{"compound": "amorphous 2:1:3 indium-gallium-zinc oxide", "system": "O atom (bonded to 1 Ga and 3 Zn; 3.16 Å from the defect) at an O vacancy holding one H (charge +1; as H on metal; the missing O was bonded to 1 In and 2 Zn; nearest metals Zn at 1.8 Å, In at 2.0 Å, Zn at 2.6 Å, Zn at 3.4 Å and Zn at 3.4 Å)", "method": "r2SCAN meta-GGA", "remark": "such values missed their lab check; a learned potential made the glass", "¹⁷O QCC (C_Q) [MHz]": -2.70, "electric-field-gradient (EFG) asymmetry η": 0.56}
{"compound": "non-crystalline In-Ga oxide of metal composition In:Ga = 2:1", "system": "O atom (bonded to 3 In and 1 Ga at 2.13 to 2.28 Å), defect-free quenched configuration #6", "method": "HSE06 on r2SCAN geometries", "remark": "such values missed their lab check; a learned potential made the glass", "¹⁷O QCC (C_Q) [MHz]": 1.74}
{"compound": "non-crystalline Ga-Zn oxide of metal composition Ga:Zn = 2:1", "system": "O atom (bonded to 2 Ga and 1 Zn; 2.81 Å from the defect) at an O vacancy holding one H (charge -1; as H on metal; the missing O was bonded to 2 Ga and 1 Zn; nearest metals Ga at 1.8 Å, Ga at 1.9 Å, Ga at 3.1 Å, Ga at 3.1 Å and Zn at 3.3 Å)", "method": "LAK on r2SCAN geometries", "remark": "such values missed their lab check; a learned potential made the glass; metals trap two of the electrons", "¹⁷O QCC (C_Q) [MHz]": 4.07}